Computed values

Al vacancy on Al-terminated D023 Al3Zr(112), ideal cut, lowest-energy termination / r²SCAN (remark: this method missed its lab check on pure metals' adatoms; may include the magnetism of the slab's underside) / migration barrier along [-110]: 0.57 eV / diffusion activation energy Q = E_f + Em along [-110], stoichiometric crystal at 300 °C: 1.83 eV
intermediate in the aqueous cleavage of the Si-Si bond of SiF-Si at a corner of a ten-atom cage cut from silicon and capped with H, as on a (111) face (a cluster model of silicon) by water, 3 further explicit waters, in pure water, associative path; at this point: adduct / ωB97M-V/SMD//B3LYP-D4 / Si-Si WBO (bond to leaving group): 0.93 / q_IAO(central Si): 0.77 e / IAO charge on the leaving Si: 0.18 e / WBI(Si–O, new bond): 0.55
isolated neutral Ne–W atom pair, lowest electronic state found, relative to the separate atoms / scalar-relativistic PBE0 (remark: not checked against measurements) / interaction energy ΔE_int at 0.6 Å: 586.4 eV / interaction energy ΔE_int at 0.7 Å: 330.4 eV
bare NiSi(010), in the setting Pnma, whose b is the shortest axis, Sn atom (bonded to 4 Cl, and to Si of the surface) of intact adsorbed SnCl4, coverage 0.89 per nm² / RPBE ΔSCF on r²SCAN+rVV10 geometries (remark: not checked against measurements; the thin slab distorts; the surface is metastable, as it has a lower form; partly dissociated, with a bond stretched by over 18%; at best metastable, as a reacted form is lower) / ΔEB(Sn 3d5/2) relative to Sn bound to 4 Cl in SnCl₄(g), with the adsorbate-free work function φ added to the Fermi-referenced EB: -3.81 eV
wurtzite Al0.67Sc0.33N with Mg on 6.25% of the cation sites and compensating vacancies on 2.08% of the N sites, stress-free, one quasi-random Al29Sc16Mg3N47 cell / PBEsol (remark: the same calculation in r2SCAN+rVV10 missed its lab check) / optical dielectric constant normal to the c-axis: 5.54 / εzz^∞ (z ∥ c): 5.93
hydroxylated monoclinic HfO₂(-111) surface with terminal and bridging OH densities of 2.3 and 2.3 nm⁻², respectively, reaction O-HfBr3* + H2O → O-HfBr2(OH)* + HBr (co-reactant's ligand exchange; following O-H* + HfBr4 → O-HfBr3* + HBr; the grafted Hf is bonded to two O and one OH of the surface), 1.31 nm² cell / RPBE//r²SCAN+rVV10 (remark: not checked against measurements; other bonds change too) / reaction energy with both reactants and products at infinite separation: 0.24 eV / E(adsorbed products) − E(separated reactants), before desorption: 0.40 eV / product desorption energy: -0.17 eV
tetragonal (P4mm) PbTiO₃(001) sandwiched between short-circuited Pt(001) electrodes, 9 cation planes thick, ending in PbO, fcc Pt strained to fit the film, abrupt single-domain model, planes counted from the interface that the polarization points away from / r²SCAN+rVV10 (remark: not checked against measurements) / N(EF) in cation plane 1: 0.13 per eV per cation / N(EF) in cation plane 2: 0.034 per eV per cation / N(EF) in cation plane 3: 0.0048 per eV per cation / N(EF) in cation plane 4: 0.0013 per eV per cation / N(EF) in cation plane 5: 0.00020 per eV per cation / N(EF) in cation plane 6: 0.00057 per eV per cation
one Al atom inserted into a silicon-rich a-SiN:H network containing 13% hydrogen, Fermi level at mid-gap / PBEsol on r²SCAN geometries (remark: not checked against measurements; the glass is a bond-switching model) / minimum-energy charge state q: 1 e
a-InGaZnO (In:Ga:Zn = 2:2:1), O atom (bonded to 1 In and 2 Ga; to 2 In and 1 Ga without the defect; 3.07 Å from the defect) at interstitial H (charge -1; as a hydroxyl; nearest metals Ga at 2.5 Å, In at 2.7 Å, Ga at 3.2 Å, In at 3.2 Å and Ga at 3.5 Å) / HSE06 on r²SCAN geometries (remark: such values missed their lab check; a learned potential made the glass; it may ionize in a larger cell; metals trap two of the electrons, and in HSE06 such forms are almost never as stable as charge +1; includes a lasting rearrangement of the glass) / electric quadrupole coupling constant C_Q of the O-17 nucleus: 4.50 MHz
H absorbed interstitially just under the (0001) surface of Ru, 1.7 H atoms/nm², most stable site up to 2.15 Å deep / rev-vdW-DF2 / vertical offset of H above the highest atoms of the clean substrate: -0.72 angstrom / H–Ru NN distance: 1.81 angstrom / atoms-in-molecules (AIM) charge of hydrogen: -0.17 e
a 4-atom Ta cluster on a free monolayer of MoS2, with one top S in 16 missing, unreacted with the surface / rev-vdW-DF2 (remark: the same calculation in r2SCAN+rVV10 missed its lab check; rests on an intact structure that is metastable against reacting with the surface; the flat form isn't level) / energy of the heaped or upright form less the flat-lying form: 0.57 eV
rupture of the silicon–silicon bond in a Si(OH)₃-SiH₃ cluster representing silicon by HO₂⁻ in aqueous medium without loss of the oxygen–oxygen bond, 3 further explicit waters, etchant at 1 mol/L, associative path / DLPNO-CCSD(T)/CBS//B3LYP-D4 plus ωB97M-V/SMD solvation (remark: this method missed its lab check; the change with temperature is unreliable) / log₁₀(k_TST/s⁻¹) per bond (80 °C, [etchant] = 1 M): 5.5
Ni3Sn [P63/mmc], (0001) top surface, current along [11-20], single crystal with fully diffuse surfaces / r²SCAN + a Boltzmann size-effect model (remark: not checked against measurements; its bulk resistivity comes from a calculation that missed its lab check) / resistivity at 295 K for a film thickness of 5 nm: 45.7 μΩ cm / resistivity at 295 K for a film thickness of 10 nm: 31.9 μΩ cm / resistivity at 295 K for a film thickness of 20 nm: 24.3 μΩ cm
amorphous InGaZnO4 with 6.9 OH per nm², reaction O-H* + Hf(NMe2)4 → O-Hf(NMe2)3* + HNMe2 (Hf(NMe2)4 = tetrakis(dimethylamido)hafnium) at a full inhibitor layer of (dimethylamino)trimethylsilane (bound by SiMe3(NMe2) + H* → SiC3H9* + C2H7N; 3.4 per nm²), less one molecule per cell,, 1.16 nm² cell, gas at 10 Pa / transition-state theory on HSE06-D3(BJ)//r²SCAN+rVV10 (remark: not checked against measurements; one patch of a glass that a learned potential made; the slab has a lower form; with estimated vibrations) / Arrhenius Ea of the reaction from the adsorbed state at 250 °C: 1.12 eV / log10 of the rate constant from the adsorbed state in s⁻¹ at 250 °C: -2.1 / log10 of the backward rate constant (s⁻¹) at 250 °C: 7.2 / log10 of the reactive sticking coefficient at 250 °C: -13.8
isolated neutral Sr–Ag atom pair, lowest electronic state found, the interaction energy over the bare nuclei's repulsion / scalar-relativistic r²SCAN (remark: not checked against measurements) / ratio of the interatomic potential to the unscreened nuclear Coulomb repulsion at 1.3 Å: 0.00272 / ratio of the interatomic potential to the unscreened nuclear Coulomb repulsion at 1.4 Å: 0.00193 / ratio of the interatomic potential to the unscreened nuclear Coulomb repulsion at 1.5 Å: 0.00137 / ratio of the interatomic potential to the unscreened nuclear Coulomb repulsion at 1.6 Å: 0.000965 / ratio of the interatomic potential to the unscreened nuclear Coulomb repulsion at 1.8 Å: 0.000456 / ratio of the interatomic potential to the unscreened nuclear Coulomb repulsion at 2 Å: 0.000182
tetragonal perovskite lead titanate, substitutional sulfur on the oxygen site (SO), on the 1b site with 1 Ti neighbours at a mean 1.76 Å / HSE06 (remark: an unsure finite-size correction; the host's gap is unsure) / transition level (+6/0) above Ev: 0.53 eV / transition level (+6/0) below Ec: 2.61 eV